First-principles data

rev-vdW-DF2 gives atomic H adsorbed on Ru(0001) precovered with 0.6 cymene per nm² (1.59 nm² cell, cymene: p-cymene) a shortest adsorbate-to-substrate H–Ru bond distance of 1.90 angstrom.
HSE06-D3(BJ)//r²SCAN+rVV10 predicts that tricarbonyl(trimethylenemethane)ruthenium adsorbed on α-cristobalite SiO2(101) slab terminated with chlorine at 4.9 atoms/nm² (1.63 nm² cell) (remark: not checked against measurements) has a molecular adsorption energy (negative if bound) of -0.49 eV.
PBE0-D3(BJ) predicts that the gas-phase reaction BBr2 → BBr + Br has a B-L bond length in the reactant (L = leaving ligand, bound through Br) of 1.876 angstrom, a total Wiberg-Mayer bond order to the leaving ligand of 1.39, a reciprocal of the compliance constant of the bond that breaks of 297 N/m, a net Bader charge on the leaving group in the reactant of -0.59 e and an electronic dissociation energy with fragments kept at their geometries in the reactant of 317 kJ/mol.
scalar-relativistic r²SCAN gives a neutral Al atom interacting with a neutral Mo atom in vacuum (lowest electronic state found) an E_HOMO at R = 1.8 Å of -3.92 eV, an E_HOMO at R = 2 Å of -4.30 eV, an E_HOMO at R = 2.2 Å of -3.89 eV and an E_HOMO at R = 2.4 Å of -3.63 eV.
r²SCAN ΔSCF on r²SCAN+rVV10 geometries gives a C atom (bonded to H and 2 C; one of 6 alike) of intact adsorbed MgCp2 on bare amorphous InGaZnO4 (coverage 0.86 per nm²) (remark: its lab check passed, but had no case like this; one small patch, and a learned potential made the glass; partly dissociated, with a bond stretched by over 18%; at best metastable, as a reacted form is lower) a C 1s core ionization energy (relative to the vacuum level of the surface with no adsorbate, calibrated using one experimental peak) of 289.54 eV.
LDA gives BaTiO3 (perovskite, 8 f.u. cell, 4 Zr in place of Ti) (one quasi-random cell, stress-free, space group Cc, pseudocubic axes a ≤ b ≤ c, single domain at 0 K and fixed strain) (remark: the same calculation in r2SCAN+rVV10 missed its lab check; the cell is polar, so this may be a frozen ferroelectric's response) a lowest principal value of the static dielectric constant κ of 68.7, a second-largest principal static dielectric constant of 82.1 and a maximum static dielectric eigenvalue ε_max of 89.1.
r²SCAN ΔSCF on r²SCAN+rVV10 geometries predicts that an O atom (in ClMoO2; bonded to Mo) of the adsorbed product of the step O-H* + MoO2Cl2 → O-MoO2Cl* + HCl on hydroxyl-covered β-Ga2O3(010) slab with 5.8 terminal and 5.8 bridging OH per nm² of surface (coverage 0.73 per nm²) (remark: its lab check passed, but had no case like this; the product may have lower forms) has an O 1s core ionization energy (relative to the vacuum level of the surface with no adsorbate, calibrated using one experimental peak) of 536.15 eV, a ΔE_B(O 1s) relative to the substrate line of 0.41 eV, an initial-state contribution to the O 1s core-level shift relative to the substrate peak of 1.00 eV and a relaxation contribution to the O 1s chemical shift with respect to the substrate peak of -0.59 eV.
optB88-vdW on rev-vdW-DF2 geometries gives an ordered monolayer of the thiol C18H38S (R-SH → RS* + ½ H2, R = octadecyl) on clean TiN(100) (3.74 molecules per nm², 1 per cell) (remark: not checked against measurements) a reaction energy per molecule relative to the uncoated surface and gas-phase molecules (negative = favorable) of -3.27 eV.
G₀W₀@r²SCAN + r²SCAN relaxation energies predicts that Ag on Ge's site in diamond-cubic Ge [Fd-3m] (remark: an unsure finite-size correction; spin-orbit coupling matters here, and is left out; less sure for a partly filled d or f shell; a charge may not be stable; not converged with the cell's size; not checked against measurements) has an E(−1/−2) - E_VBM of 0.72 eV. In experiments on Ge (Fd-3m), the defect level below the conduction band is 0.144 eV (for Ag, acceptor, 2-/3-, substitutional, DLTS).
r²SCAN+rVV10 gives a silver adatom on iridium (111) (remark: this method missed its lab check on barriers) an E_a for hopping along the fast-diffusion direction of 0.112 eV.
ωB97M-V//ωB97X-D3(BJ) gives gaseous GeMe2(OCH2CF3) (name: dimethyl(2,2,2-trifluoroethoxo)germanium) (remark: not checked against measurements) an adiabatic EA of 1.97 eV.
ωB97X-D3(BJ) predicts that gaseous LuOF (name: fluorooxolutetium) has a harmonic normal-mode frequency no. 1 of 3 counted from the lowest of 180 cm^-1, a harmonic normal-mode frequency no. 2 of 3 counted from the lowest of 549 cm^-1 and a harmonic normal-mode frequency no. 3 of 3 counted from the lowest of 852 cm^-1.
PBEsol on HSE06 geometries gives a nearest-neighbor F_{i}–H_{i} pair in monoclinic HfO2 (charge +1, spin 1/2, about C1 symmetry, nucleus: Hf with 7 O at 2.05 to 2.32 Å and 1 F at 2.22 Å, 2.21 Å from the atom with the most spin) a net spin within the atom's Voronoi cell of -0.002 electrons.
r²SCAN+rVV10 predicts that wurtzite AlN with Lu on 16.7% of the cation sites ((0001) film at -1% biaxial strain, one quasi-random Al40Lu8N48 cell, single domain) (remark: not checked against measurements) has an elastic stiffness coefficient c11 (Voigt notation) of 347 GPa, an elastic stiffness coefficient c12 (Voigt notation) of 152 GPa, an elastic stiffness coefficient c13 (Voigt notation) of 125 GPa, an elastic stiffness coefficient c33 (Voigt notation) of 314 GPa and an elastic stiffness coefficient c44 (Voigt notation) of 98 GPa.
r2SCAN predicts that In2Pt [Fm-3m] (remark: not checked against measurements) has an open Fermi surface sheets as a percentage of total Fermi surface area of 86 % and a contribution of closed hole sheets to the total Fermi surface area of 14 %.
HSE06 (relaxed in HSE06) predicts that H_O (one H on an O site) in amorphous In-Sn-Zn oxide with In:Sn:Zn = 3:1:2 (Fermi level at the conduction band minimum, against ½O2 and ½H2) (remark: a learned potential made the glass; not checked against measurements; some of its traps are shallow in r2SCAN, and may ionise in a larger cell) has a site-to-site variation (standard deviation) of ΔH_f for the defect with charge -1 of 0.84 eV.